Computed values

Formula & System & Method & Remark & O 1s BE shift vs. mean O BE of the defect-free film [eV] \\
\hline
low-density a-InGaZnO4 model with ρ = 5.24 g·cm⁻³ & O atom (neighbours Ga at 1.83 Å (which has 4 O), Zn at 2.02 Å (4 O), In at 2.08 Å (5 O); 2.63 Å from the defect) at interstitial H (charge -1; as H on metal; nearest metals Ga at 1.5 Å, Ga at 2.8 Å, Zn at 3.0 Å, Ga at 3.1 Å and Zn at 3.7 Å) & LAK ΔSCF on r2SCAN geometries & not checked against measurements; a learned potential made the glass; usually not the lowest form at this charge; without the cell's charged background, about 0.2 eV higher per unit of positive charge & -0.41 \\